compound	case	functional	remark	E_seg,min (from a bulk Cu interstitial site, negative if bound) [eV]
grain-boundary C in fcc Cu (Σ17 symmetric tilt, (410) plane, [001] axis)	1 solute atom per 0.79 nm²	DFT-PBEsol	the same calculation in r2SCAN missed its lab check	-0.98